a single Mo adatom on Nb(110) | DFT-PBEsol (remark: the same calculation in r2SCAN+rVV10 missed its lab check on metal adatoms) | energy change on adsorbing an isolated atom on the surface (negative if bound) -5.394 eV
Si–Cl bond-breaking reaction in the aqueous acid hydrolysis of Si(OH)3-Cl by H3O⁺, explicit solvation by 3 further H2O, 1 mol dm⁻³ etchant, by an associative mechanism | PBE0-D3(BJ)/SMD//B3LYP-D4 (remark: this method missed its lab check; the change with temperature is unreliable; probably too high, as the hydronium must stay beside the bond) | base-10 logarithm of the per-bond Eyring rate in s⁻¹ at 80 °C and an etchant concentration of 1 mol L⁻¹ 1.3 | base-10 logarithm of the per-bond Eyring rate in s⁻¹ at 160 °C and an etchant concentration of 1 mol L⁻¹ 1.5
gas-phase dissociation YCl2(OEt)⁻ → YCl(OEt)⁻ + Cl | ωB97M-V//ωB97X-D3(BJ) (remark: not checked against measurements) | dissociation energy (T = 0 K) 5.25 eV
the gas-phase dissociative ionization e⁻ + 4-FC6H4NH2 → C6H5FN (SMILES [NH]c1ccc(F)cc1) + H⁺ + 2 e⁻, parent molecule: 4-fluoroaniline | r2SCAN-D4//ωB97X-D3(BJ) | thermochemical threshold at 0 K 17.24 eV
the reaction CH3OH(g) → 1/4 CO2(g) + 3/4 CH4(g) + 1/2 H2O(g) | r2SCAN+rVV10//rev-vdW-DF2 (remark: not checked against measurements) | electronic energy change of the reaction, ΔE -0.70 eV | ΔG_rxn (200 °C, each gas at 1 bar) -1.01 eV | ΔG_rxn (300 °C, each gas at 1 bar) -1.06 eV | ΔG_rxn (400 °C, each gas at 1 bar) -1.11 eV
amorphous form of Ga2O3, O atom (bonded to 3 Ga; 3.78 Å from the defect) at an O vacancy (charge +2; the missing O was bonded to 3 Ga; nearest metals Ga at 2.6 Å, Ga at 2.8 Å, Ga at 2.8 Å, Ga at 3.0 Å and Ga at 3.2 Å) | LAK on r2SCAN geometries (remark: such values missed their lab check; a learned potential made the glass) | oxygen-17 quadrupolar coupling C_Q 4.67 MHz
Si(100)-p(2×2) (clean, buckled dimers), surface Si atom (bonded to 3 Si, and to Si of the adsorbate; 0.3 Å below the adsorbate-free surface's top heavy atom) beside reacted SiH3(NEt2) (split into SiH3 (on Si) and C4H10N (on Si)), adsorbate coverage of 0.85 per nm² | PBEsol ΔSCF on r2SCAN+rVV10 geometries (remark: its lab check passed, but had no case like this; other products may be lower) | binding energy Eb of the silicon 2p3/2 level with respect to the vacuum level of the surface without adsorbates (calibrated to one measured line) 104.19 eV | Si 2p3/2 core-level shift with respect to the substrate line -0.15 eV
the gas-phase dissociative ionization e⁻ + CF3CN → CF3C⁺ (rearranged) + N + 2 e⁻, parent molecule: trifluoroacetonitrile | r2SCAN-D4//ωB97X-D3(BJ) | thermochemical threshold at 0 K 17.35 eV
bixbyite scandium(III) oxide, La atom occupying a Sc lattice site, at the 8a Wyckoff position, CN = 6 (O), d_avg = 2.12 Å, growth conditions most favourable for incorporation, Δμ(La) = -7.85 eV, Δμ(Sc) = -8.01 eV, zero = pure element | r2SCAN with HSE06 band edges (remark: not checked against measurements) | defect formation energy ΔHD,q (q = +2, EF = EV) 1.52 eV | defect formation energy ΔHD,q (q = 0, EF = EV) 1.61 eV | defect formation energy at mid-gap 1.61 eV
acac* + H2O2* → Hacac* + OOH* on Ir(111), Hacac: acetylacetone (enol), acac: acetylacetonate | r2SCAN+rVV10//rev-vdW-DF2 (remark: the same calculation in rev-vdW-DF2 missed its lab check; a lower minimum lies just before the saddle; the top lies below the separated reactants or products) | activation barrier with respect to the separately adsorbed reactants -0.11 eV
isolated slab with 5 metal-atom layers built from bulk ferroelectric Pca21 Hf0.5Zr0.5O2 in the (111) orientation, [001] polar axis, alternating Hf/Zr cation planes, OH⁻ adsorption on the positive face and H⁺ adsorption on the negative face, 3 of each per 91 Å² (1×2) cell | r2SCAN+rVV10 (remark: not checked against measurements; sensitive to the arrangement of H; the k-mesh can miss a band edge) | ionisation energy EI on the P+ side 6.36 eV | ionisation energy at the polarisation's negative face 5.56 eV | EA of the positively polarized surface 2.44 eV | Eea (negatively polarised face) 1.65 eV | calculated band gap Eg (counting any surface states) 3.91 eV
polar orthorhombic (Pca21) HfO2 with Sn on 6.25% of the cation sites, stress-free, one quasi-random Hf30Sn2O64 cell, uniform polarization reversal with oxygen crossing the cation planes, through Pbcm | HSE06 on r2SCAN+rVV10 geometries | calculated band gap Eg (at the transition state) 5.49 eV
H-transfer step from adsorbed CH3 to the Co(0001) surface, CH3* → CH2* + H* | RPBE//rev-vdW-DF2 | barrier height from the adsorbed reactant to the transition state 0.77 eV
extra La atom in PSG with P:Si = 1:8, net charge 0, mean of per-cell minimum-energy sites | DD-PBE0 on r2SCAN geometries (remark: not checked against measurements; the glass is a bond-switching model) | solution energy with a gas-phase La atom as reference -5.45 eV
gas-phase ion-pair formation e⁻ + CoCl2(NMe3) → CoCl(NMe3)⁺ + Cl⁻ + e⁻ | PBE0-D3(BJ)//ωB97X-D3(BJ) (remark: not checked against measurements) | thermochemical threshold at 0 K 7.15 eV
clean (111) surface of platinum, tetrakis(dimethylamido)hafnium adsorbed on a full inhibitor layer of aniline (bound by aniline → aniline*; 1.8 per nm²), 1.67 nm² supercell | transition-state theory on optB88-vdW//r2SCAN+rVV10 (remark: not checked against measurements; with estimated vibrations) | Arrhenius Ea for molecular desorption at 250 °C 1.31 eV | base-10 logarithm of the rate constant for desorption of the intact molecule in s⁻¹ at 150 °C 7.3 | base-10 logarithm of the rate constant for desorption of the intact molecule in s⁻¹ at 250 °C 10.3 | base-10 logarithm of the rate constant for desorption of the intact molecule in s⁻¹ at 350 °C 12.3
amorphous In-Ga-Zn oxide (In:Ga:Zn = 1:1:2), O atom (neighbours Zn at 1.96 Å (which has 4 O), In at 2.05 Å (4 O), In at 2.14 Å (5 O); 2.45 Å from the defect) at an O vacancy (charge +2; the missing O was bonded to 2 In and 1 Ga; nearest metals In at 2.2 Å, Ga at 2.5 Å, In at 2.5 Å, Zn at 3.4 Å and In at 3.9 Å) | r2SCAN ΔSCF (remark: not checked against measurements; a learned potential made the glass; includes a lasting rearrangement of the glass; without the cell's charged background, about 0.2 eV higher per unit of positive charge) | oxygen 1s core-level binding energy minus its mean value in the film without defects -0.51 eV
a free-standing (001) film of 16 cation layers cut from rutile (P42/mnm) TiO2, bare | r2SCAN+rVV10 (remark: not checked against measurements) | layer-resolved ECoN averaged over both slab faces, cation layer 7 from the surface 5.8 | layer-resolved ECoN averaged over both slab faces, cation layer 8 from the surface 5.8
clean (110) surface of molybdenum, full inhibitor layer of 1-hexyne (bound by BuCCH → C6H9* + ½ H2), supercell area 1.54 nm², surface density 5.9 molecules per nm² | RPBE//r2SCAN+rVV10 (remark: r2SCAN+rVV10 missed its lab check on layers' densities and losses) | reaction energy per molecule, averaged over the layer -1.54 eV | reaction energy for re-adsorption of the most weakly bound molecule 0.35 eV
single V atom on free-standing ML 1T-SnS2 with a top-bottom S vacancy pair at the shortest possible separation, adsorption geometry, 46-atom sheet under periodic boundary conditions | HSE06+rVV10 on r2SCAN+rVV10 geometries | HOMO level, with the atom-side vacuum level as zero -5.46 eV | energy of the lowest unoccupied state referenced to the atom-side vacuum level -4.99 eV
MIM structure with a monoclinic HfO2(010) dielectric and TiN(001) electrodes, added F atom (bonded to 2 Hf at 2.06 to 2.26 Å and 1 Ti at 2.16 Å; 2.0 Å into the monoclinic HfO2(010) from the electrode's outer plane) at interstitial F (2.0 Å into the monoclinic HfO2(010) from the electrode's outer plane) in a stack | r2SCAN ΔSCF (remark: atoms' shifts narrowly missed their lab check; one small model of the interface; the stack has a lower, rebuilt form; includes a wider rearrangement of the stack; atoms move off their sites; the oxide's binding energies are probably too high) | F 1s BE (vs. EF, calibrated to one measured line) 687.06 eV
the second intermediate in the aqueous cleavage of the Si-C bond of Si(OH)3-C(SiH3)3 (a cluster model of SiC or SiCO) by HF, 3 further explicit waters, etchant at 1 mol/L, associative path; at this point: with the bond broken and a new group on the center | ωB97M-V/SMD//B3LYP-D4 | IAO charge on the central Si atom 2.01 e | partial charge on the leaving carbon from intrinsic atomic orbital analysis -1.51 e | Wiberg bond index of the newly formed Si–F bond 0.62
amorphous InGaZnO4 with 6.9 OH per nm², O atom (in AlClHO; bonded to H and Al, and to Zn of the surface) of the adsorbed product of the step O-AlCl2* + H2O → O-AlCl(OH)* + HCl (earlier: AlCl3 monomer binds at O-H and loses Cl as HCl), coverage 0.86 per nm² | PBEsol ΔSCF on r2SCAN+rVV10 geometries (remark: its lab check passed, but had no case like this; one small patch, and a learned potential made the glass; the surface is metastable, as it has a lower form; the product may have lower forms) | binding energy Eb of the oxygen 1s level with respect to the vacuum level of the surface without adsorbates (calibrated to one measured line) 536.62 eV | O 1s core-level shift with respect to the substrate line 1.97 eV
isolated slab with 6 metal-atom layers built from bulk ferroelectric Pca21 ZrO2 in the (001) orientation, polar axis ∥ c, H2O adsorbed on both sides (1 per side per 27 Å² cell), the positive side losing 1 H⁺ per cell to the negative side | PBEsol on r2SCAN+rVV10 geometries (remark: not checked against measurements) | γ_surf (mean of both faces, relative to the crystal and free H2O at 0 K) 0.63 J/m^2 | energy with respect to the bulk monoclinic (P21/c) phase and isolated H2O at 0 K 228.0 meV per cation | energy of the uncleaved crystal above the bulk monoclinic phase (space group P21/c) 52.3 meV per cation